With vdW-DF3-opt2, we obtain for rock-salt HfN in Fm-3m (+3.6% shear strain between [001] and [110]) (remark: without LO-TO splitting) a top zone-centre optical mode of 496 cm^-1. With DFT (PBEsol), we obtain for AlB2P3 in P3m1 (at 8 GPa) (remark: without LO-TO splitting) a top zone-centre optical mode of 775 cm^-1. Calculations on TaVGa in Imma (+1% biaxial strain in the (100) plane, other dimensions held) with DFT (PBEsol) (remark: without LO-TO splitting) yield a top zone-centre optical mode of 392 cm^-1. With DFT (PBEsol), we obtain for Zn2Pb3SeTe4 in R3m (remark: without LO-TO splitting) a top zone-centre optical mode of 141 cm^-1. With HSE06 hybrid DFT, we obtain for AgCuGa2O4 in P-6m2 (-3.6% biaxial strain in the (0001) plane, other dimensions held) (remark: without LO-TO splitting) a top zone-centre optical mode of 792 cm^-1. Calculations on D022 VAl3 in I4/mmm (+2.25% shear strain between [100] and [001]) with PET-OMat-S (machine-learned potential) (remark: without LO-TO splitting) yield a top zone-centre optical mode of 384 cm^-1. With PET-OMat-S (machine-learned potential), we obtain for Cu3Rh in Pmmm (remark: without LO-TO splitting) a top zone-centre optical mode of 246 cm^-1. Calculations on Co2IrNb in P4/mmm (+1.6% (110) biaxial strain, out-of-plane dimension fixed) with PET-OMat-S (machine-learned potential) (remark: without LO-TO splitting) yield a top zone-centre optical mode of 209 cm^-1. With r2SCAN meta-GGA, we obtain for AlIn4AgTe8 in P-42m (remark: without LO-TO splitting) a top zone-centre optical mode of 309 cm^-1. Calculations on ZnAu2Sc2Mg3 in P-4m2 with DFT (PBEsol) (remark: without LO-TO splitting) yield a top zone-centre optical mode of 307 cm^-1. Calculations on ordered Sn0.5Ge1.5C in P3m1 (P = 2.5 GPa) with HSE06 hybrid DFT (remark: without LO-TO splitting) yield a top zone-centre optical mode of 693 cm^-1. Calculations on tetragonal CHN (P = 3 GPa) with HSE06+D3 (remark: without LO-TO splitting) yield a top zone-centre optical mode of 3189 cm^-1.